Simulation summary

## C [Fd-3m], Cl migration by the interstitial mechanism, path: the lowest for long-range travel, charge +1
GGA-PBEsol results
remark: the same calculation in r2SCAN missed its lab check
ΔV$_{m}$ (> 0 if the migration barrier rises under compression): -0.1 Å^3
rate of change of the diffusion barrier with equibiaxial tensile strain in the (001) plane, lowest value over orientations: -186 meV/%
maximum ∂E$_{m}$/∂ε$_{biax}$ over orientations, (001) plane, tensile strain positive: 342 meV/%
lower limit over orientations of the slope of hopping barrier versus tensile strain, uniaxial loading along [110]: -118 meV/%
upper limit over orientations of the slope of hopping barrier versus tensile strain, uniaxial loading along [110]: 258 meV/%

## diamond cubic Si [No. 227], diffusion of Si-site C via Si vacancies, path: the lowest for long-range travel, charge 0
r²SCAN results
remark: a change of spin could lower the barrier; a rival form or path lies close; this method missed its lab check
ΔV$_{m}$ (> 0 if the migration barrier rises under compression): 2.7 Å^3
rate of change of the diffusion barrier with equibiaxial tensile strain in the (001) plane, lowest value over orientations: -132 meV/%
maximum ∂E$_{m}$/∂ε$_{biax}$ over orientations, (001) plane, tensile strain positive: 51 meV/%
lower limit over orientations of the slope of hopping barrier versus tensile strain, uniaxial loading along [110]: -151 meV/%
upper limit over orientations of the slope of hopping barrier versus tensile strain, uniaxial loading along [110]: 45 meV/%

## fcc Rh, diffusion of Rh-site Pt via Rh vacancies, path: the lowest for long-range travel
RPBE results
remark: a rival form or path lies close; the same calculation in PBEsol missed its lab check
ΔV$_{m}$ (> 0 if the migration barrier rises under compression): 3.2 Å^3
rate of change of the diffusion barrier with equibiaxial tensile strain in the (111) plane, lowest value over orientations: -83 meV/%
maximum ∂E$_{m}$/∂ε$_{biax}$ over orientations, (111) plane, tensile strain positive: -57 meV/%
lower limit over orientations of the slope of hopping barrier versus tensile strain, uniaxial loading along [100]: -121 meV/%
upper limit over orientations of the slope of hopping barrier versus tensile strain, uniaxial loading along [100]: 32 meV/%

## diamond-cubic Ge [No. 227], diffusion of interstitial P, path: the lowest for long-range travel, charge +1
HSE results
remark: a rival form or path lies close; the same calculation in r2SCAN missed its lab check
ΔV$_{m}$ (> 0 if the migration barrier rises under compression): -2.5 Å^3
rate of change of the diffusion barrier with equibiaxial tensile strain in the (001) plane, lowest value over orientations: -23 meV/%
maximum ∂E$_{m}$/∂ε$_{biax}$ over orientations, (001) plane, tensile strain positive: 70 meV/%
lower limit over orientations of the slope of hopping barrier versus tensile strain, uniaxial loading along [110]: -58 meV/%
upper limit over orientations of the slope of hopping barrier versus tensile strain, uniaxial loading along [110]: 73 meV/%

## α-Al2O3 [R-3c], S migration by the interstitial mechanism, path: the lowest for long-range travel, charge +2
HSE results
remark: a rival form or path lies close; not checked against measurements
ΔV$_{m}$ (> 0 if the migration barrier rises under compression): 3.1 Å^3
∂E$_{m}$/∂ε$_{biax}$ in the (001) plane, tensile strain positive: -46 meV/%
lower limit over orientations of the slope of hopping barrier versus tensile strain, uniaxial loading along [100]: -101 meV/%
upper limit over orientations of the slope of hopping barrier versus tensile strain, uniaxial loading along [100]: 102 meV/%

## InGaZnO$_{4}$ [No. 10], diffusion of interstitial Ca, with its cations ordered, path: the lowest for long-range travel along one line, charge +2
HSE results
remark: a rival form or path lies close; not checked against measurements
ΔV$_{m}$ (> 0 if the migration barrier rises under compression): 0.3 Å^3
∂E$_{m}$/∂ε$_{biax}$ in the (001) plane, tensile strain positive: -20 meV/%
dE_m/dε (uniaxial stress ∥ [100], tensile ε > 0): 3 meV/%

## m-ZrO$_{2}$, diffusion of interstitial Ru, path: the lowest for long-range travel along one line, charge +4
HSE results
remark: a rival form or path lies close; not checked against measurements
ΔV$_{m}$ (> 0 if the migration barrier rises under compression): 6.0 Å^3

## Mo [Im-3m], W migration by the vacancy mechanism, path: the lowest for long-range travel, on Mo's site, paired with a vacancy of Mo
RPBE results
remark: a rival form or path lies close; the same calculation in PBEsol missed its lab check
ΔV$_{m}$ (> 0 if the migration barrier rises under compression): 0.1 Å^3
rate of change of the diffusion barrier with equibiaxial tensile strain in the (110) plane, lowest value over orientations: -41 meV/%
maximum ∂E$_{m}$/∂ε$_{biax}$ over orientations, (110) plane, tensile strain positive: 36 meV/%
dE_m/dε (uniaxial stress ∥ [100], tensile ε > 0): -1 meV/%